DFT results

## Si₀.₆₂Al₀.₂₆Ca₀.₁₂O₁.₃₄N₀.₂₇ glass
r2SCAN with HSE06's shift results
remark: a learned potential made the glass
calculated Tauc gap: 5.81 eV
refractive index at 633 nm: 1.638

## Se₆₄Ge₂₀In₁₆ glass
r2SCAN with HSE06's shift results
remark: a learned potential made the glass; this method failed a lab check: Tauc gap, between like materials
calculated Tauc gap: 1.51 eV

## Se₅₈Ga₂₉Ge₁₃ glass
r2SCAN with HSE06's shift results
remark: a learned potential made the glass; this method failed a lab check: Tauc gap, between like materials
calculated Tauc gap: 1.62 eV

## amorphous Ta40Ti39Nb21 oxide
r2SCAN with HSE06's shift results
remark: a learned potential made the glass
calculated Tauc gap: 4.29 eV
refractive index at 633 nm: 2.226

## amorphous Si61Al39 oxide
r2SCAN with HSE06's shift results
remark: a learned potential made the glass
calculated Tauc gap: 6.43 eV
refractive index at 633 nm: 1.515

## amorphous Si54Ca20Zr16B10 oxynitride with 28% N
r2SCAN with HSE06's shift results
remark: a learned potential made the glass
calculated Tauc gap: 4.23 eV
refractive index at 633 nm: 1.797

## HfO₂-ZrO₂-TiO₂-Al₂O₃ glass (molar ratio 51.3:36.9:9.2:2.6)
r2SCAN with HSE06's shift results
remark: a learned potential made the glass
calculated Tauc gap: 4.42 eV
refractive index at 633 nm: 2.130

## amorphous Si79B21 oxynitride with 11% N
r2SCAN with HSE06's shift results
remark: a learned potential made the glass
calculated Tauc gap: 6.17 eV
refractive index at 633 nm: 1.513

## ZrO₂-SiO₂-Y₂O₃ glass (molar ratio 53.4:33:13.6)
r2SCAN with HSE06's shift results
remark: a learned potential made the glass
calculated Tauc gap: 5.52 eV
refractive index at 633 nm: 1.937

## SrO/Y₂O₃-doped SiO₂ glass (11.8 mol% SrO and 7 mol% Y₂O₃)
r2SCAN with HSE06's shift results
remark: a learned potential made the glass
calculated Tauc gap: 6.67 eV
refractive index at 633 nm: 1.568

## TiO₂/Al₂O₃-doped HfO₂ glass (11.6 mol% TiO₂ and 5.3 mol% Al₂O₃)
r2SCAN with HSE06's shift results
remark: a learned potential made the glass
calculated Tauc gap: 4.45 eV
refractive index at 633 nm: 2.082

## Al₂O₃-GeO₂-SiO₂ glass (molar ratio 51.5:28.8:19.7)
r2SCAN with HSE06's shift results
remark: a learned potential made the glass
calculated Tauc gap: 5.11 eV
refractive index at 633 nm: 1.679

## Al₀.₆₈Si₀.₂Y₀.₁₂O₁.₃₃N₀.₁₈ glass
r2SCAN with HSE06's shift results
remark: a learned potential made the glass
calculated Tauc gap: 5.33 eV
refractive index at 633 nm: 1.727

## Ga₂O₃-SnO₂-SiO₂-ZnO glass (molar ratio 22.7:36.8:27:13.5)
r2SCAN with HSE06's shift results
remark: a learned potential made the glass
calculated Tauc gap: 3.18 eV
refractive index at 633 nm: 1.857

## Se₃₈Ge₃₃Sb₁₅As₁₄ glass
r2SCAN with HSE06's shift results
remark: a learned potential made the glass; this method failed a lab check: Tauc gap, between like materials
calculated Tauc gap: 0.730 eV

## Al₀.₅₆Mg₀.₂₉Sr₀.₁₅O₀.₆₄N₀.₄₃ glass
r2SCAN with HSE06's shift results
remark: a learned potential made the glass
calculated Tauc gap: 3.60 eV
refractive index at 633 nm: 1.874

## Te₄₆Se₃₀Sb₁₉Ag₅ glass
r2SCAN with HSE06's shift results
remark: a learned potential made the glass; this method failed a lab check: Tauc gap, between like materials
calculated Tauc gap: 0.670 eV

## Ta₂O₅-BaO glass (31.9 mol% BaO, balance Ta₂O₅)
r2SCAN with HSE06's shift results
remark: a learned potential made the glass
calculated Tauc gap: 4.81 eV
refractive index at 633 nm: 2.022

## amorphous As32Se58Te10
r2SCAN with HSE06's shift results
remark: a learned potential made the glass; this method failed a lab check: Tauc gap, between like materials
calculated Tauc gap: 1.24 eV

## Si₀.₈B₀.₂O₁.₂₄N₀.₄₄ glass
r2SCAN with HSE06's shift results
remark: a learned potential made the glass
calculated Tauc gap: 5.28 eV
refractive index at 633 nm: 1.598

## La₂O₃-doped HfO₂ glass (7.5 mol% La₂O₃)
r2SCAN with HSE06's shift results
remark: a learned potential made the glass
calculated Tauc gap: 5.58 eV
refractive index at 633 nm: 2.074

## Se₆₄As₂₂Ge₁₄ glass
r2SCAN with HSE06's shift results
remark: a learned potential made the glass; this method failed a lab check: Tauc gap, between like materials
calculated Tauc gap: 1.66 eV

## amorphous Si62B38 oxide
r2SCAN with HSE06's shift results
remark: a learned potential made the glass
calculated Tauc gap: 8.31 eV
refractive index at 633 nm: 1.464

## amorphous Hf67Si21Al12 oxynitride with 25% N
r2SCAN with HSE06's shift results
remark: a learned potential made the glass
calculated Tauc gap: 4.25 eV
refractive index at 633 nm: 2.093